## Ta2Ti2Mo5 (space group Fmm2)
LDA results
remark: doubtful: it includes the strain energy of another functional's geometry
Ti4Mo5–Ta4Mo5 mixing energy (Fmmm endmembers as reference): 3.194 meV/atom